Computed values

Within r²SCAN, 6H-perovskite Ba₃CeIr₂O₉ is found to have a shear modulus of 51 GPa and a Young's modulus of 136 GPa.

In₂TeS₂ [Cm] was studied in r2SCAN+rVV10, where its formation energy equals -0.56 eV per atom.

Within HSE06, Be₂SnSiAs₄ [I4̄] is found to have a calculated least direct gap of 1.67 eV and a calculated band gap with spin-orbit coupling of 1.19 eV.

Within HSE06, TaFeOsAl [F-43m] is found to have a calculated least direct gap of 1.50 eV and a calculated band gap with spin-orbit coupling of 1.14 eV.

Sr2Pd6Si [R-3m] was studied in r²SCAN, where its volume equals 18.6 Å³ per atom.

Ca₂Y₄NiGaGe₄ (0 0 1) [P2₁/m] was studied in RPBE, where its adsorption energy of whole N2 in RPBE equals -1.73 eV.

Within r2SCAN+rVV10, against HSE06's band edges, Mg-site Li in CsMgAlTe₃ (cesium magnesium aluminum telluride) [C2/c] is found to have a dopant acceptor level above the valence-band top of 0.78 eV and a defect's deepest level, from the nearer band edge of 0.78 eV.

Cs₃Y₂I₉ (cesium yttrium iodide) [C2/c] was studied in r²SCAN, where its density equals 4.21 g/cm³, its energy above competing phases equals -2 meV/atom and its cohesive energy equals 3.28 eV/atom.